Simulation summary

At the MS-PBEl level, HfNi3Zn2 (P-3m1) shows an electronic density of states near the Fermi level (within about 0.4 eV) of 0.590 states/eV per atom. At the DFT-HSE06 level, a neutral Al vacancy (next to 8 Al, 2 Mo and 2 Ti) in TiWMoAl9 (Fmm2) (36-atom cell) shows an electronic density of states near the Fermi level (within about 0.4 eV) of 0.165 states/eV per atom. According to DFT-PBEsol, tetragonal BiSc2 (No. 129) has an electronic density of states near the Fermi level (within about 0.4 eV) of 0.897 states/eV per atom. According to DFT-r2SCAN, orthorhombic AlRuCo3Ti3 (No. 20) has an electronic density of states near the Fermi level (within about 0.4 eV) of 0.396 states/eV per atom, a DOS spin polarization near EF of 79.28 %, a maximum site-projected spin moment of 1.213 Bohr magnetons and a mixing energy relative to Ti3Ru4Al and Ti3Co4Al in the I4/mmm structure of 17.35 meV atom⁻¹. According to DFT (LDA), tetragonal Pt2YB2C (No. 139) has an electronic density of states near the Fermi level (within about 0.4 eV) of 0.319 states/eV per atom. According to HSE12s, a neutral As monovacancy (site 2 of 3) in monoclinic Y6PAs5 (No. 12) (36 atoms/cell) has an electronic density of states near the Fermi level (within about 0.4 eV) of 0.154 states/eV per atom. According to r2SCAN+D3(BJ)-ATM, tetragonal Rh6VTa (No. 123) has an electronic density of states near the Fermi level (within about 0.4 eV) of 0.593 states/eV per atom. At the HISS level, a neutral Nb monovacancy (site 5 of 5) in tetragonal FeWNb14 (No. 123) (32 atoms/cell) shows an electronic density of states near the Fermi level (within about 0.4 eV) of 0.803 states/eV per atom, a DOS spin polarization near EF of 0.83 %, a cell spin magnetic moment of 1.053 Bohr magnetons and a maximum site-projected spin moment of 3.000 Bohr magnetons. According to DFT (LDA), orthorhombic GaAl (No. 38) has an electronic density of states near the Fermi level (within about 0.4 eV) of 0.373 states/eV per atom. At the DFT (LDA) level, a Sb substitutional on Ti (site 2 of 4) in trigonal Ti4HfS4Se6 (No. 156) (dopant: Sb, 25%) shows an electronic density of states near the Fermi level (within about 0.4 eV) of 0.403 states/eV per atom. At the TM level, Sc2FePd (P4/mmm) shows an electronic density of states near the Fermi level (within about 0.4 eV) of 0.423 states/eV per atom. At the DFT (LDA) level, a Br substitutional on Te in cubic NpTe (No. 221) (1 of 16 replaced) shows an electronic density of states near the Fermi level (within about 0.4 eV) of 3.143 states/eV per atom, a DOS spin polarization near EF of 84.14 %, a cell spin magnetic moment of 74.76 Bohr magnetons and a maximum site-projected spin moment of 4.047 Bohr magnetons. According to rVV10, TaNbMo2S8 (Pmm2) has an electronic density of states near the Fermi level (within about 0.4 eV) of 0.370 states/eV per atom. At the DFT-PBEsol level, neutral Ag on the Al site (next to 2 Ag and 10 Cu) in orthorhombic Al3Cu7Ag2 (No. 44) (36 atoms/cell) shows an electronic density of states near the Fermi level (within about 0.4 eV) of 0.296 states/eV per atom. At the HSE12s level, neutral Y on the Mg site in rhombohedral Zn2AuY4Mg (No. 166) (32 atoms/cell) shows an electronic density of states near the Fermi level (within about 0.4 eV) of 0.636 states/eV per atom. At the DFT-r2SCAN level, a Ca substitutional on Mg in rhombohedral Pt3Mg2Si (No. 166) (1 of 8 replaced) shows an electronic density of states near the Fermi level (within about 0.4 eV) of 0.263 states/eV per atom. At the DFT-PBEsol level, Fe substituting for Co (site 6 of 6) in Ru3IrCo3 (P3m1) (16.7% Fe) shows an electronic density of states near the Fermi level (within about 0.4 eV) of 1.135 states/eV per atom, a DOS spin polarization near EF of -7.40 %, a cell spin magnetic moment of 8.546 Bohr magnetons and a maximum site-projected spin moment of 1.754 Bohr magnetons. At the DFT-PBEsol level, VGe2 (P6222) shows an electronic density of states near the Fermi level (within about 0.4 eV) of 0.528 states/eV per atom. According to DFT-r2SCAN, orthorhombic SnCdCu2Se2Te2 (No. 42) (remark: doubtful: the average over energy may be far from the value at the Fermi level itself, and can even change the other way) has an electronic density of states near the Fermi level (within about 0.4 eV) of 0.124 states/eV per atom. At the DFT (LDA) level, tetragonal CuCo2Mo (No. 139) shows an electronic density of states near the Fermi level (within about 0.4 eV) of 0.796 states/eV per atom. According to DFT-r2SCAN, a neutral Ni monovacancy (site 2 of 5) in tetragonal SnNi14Mn (No. 123) (32 atoms/cell) has an electronic density of states near the Fermi level (within about 0.4 eV) of 0.951 states/eV per atom, a DOS spin polarization near EF of -61.87 %, a cell spin magnetic moment of 24.15 Bohr magnetons and a maximum site-projected spin moment of 3.760 Bohr magnetons. According to r2SCAN+D3(BJ), Sc4GeSe3 (I4/mmm) has an electronic density of states near the Fermi level (within about 0.4 eV) of 0.401 states/eV per atom. At the DFT-HSE06 level, hexagonal Ti6ZrSb6 (No. 191) shows an electronic density of states near the Fermi level (within about 0.4 eV) of 0.358 states/eV per atom. At the DFT-r2SCAN level, tetragonal Sc4Y5Mg (No. 123) shows an electronic density of states near the Fermi level (within about 0.4 eV) of 1.457 states/eV per atom. At the DFT-PBEsol level, a neutral Si monovacancy (site 8 of 15) in trigonal SnSi15 (No. 156) (64 atoms/cell) shows an electronic density of states near the Fermi level (within about 0.4 eV) of 0.121 states/eV per atom. According to r2SCAN+rVV10, monoclinic Mo3TaSe8 (No. 6) has an electronic density of states near the Fermi level (within about 0.4 eV) of 0.306 states/eV per atom. At the DFT-r2SCAN level, hexagonal CoFeSi (No. 189) shows an electronic density of states near the Fermi level (within about 0.4 eV) of 0.491 states/eV per atom, a DOS spin polarization near EF of -58.02 % and a maximum site-projected spin moment of 2.601 Bohr magnetons. At the DFT-r2SCAN level, a Cu substitutional on Ag (6-fold site) in tetragonal Ag5Se4 (No. 87) (1 of 15 replaced) shows an electronic density of states near the Fermi level (within about 0.4 eV) of 0.493 states/eV per atom. According to DFT-PBEsol, a neutral Pd self-interstitial in trigonal In5PdY3 (No. 157) (27 atoms/cell) has an electronic density of states near the Fermi level (within about 0.4 eV) of 0.357 states/eV per atom. According to DFT-HSE06, a F substitutional on S (6-fold site) in hexagonal V3S4 (No. 176) (1 of 16 replaced) has an electronic density of states near the Fermi level (within about 0.4 eV) of 0.229 states/eV per atom. According to DFT-PBEsol, tetragonal Sn2AlMgSr (No. 119) has an electronic density of states near the Fermi level (within about 0.4 eV) of 0.354 states/eV per atom. According to DFT-r2SCAN, trigonal NbTa2C3 (No. 164) has an electronic density of states near the Fermi level (within about 0.4 eV) of 0.300 states/eV per atom.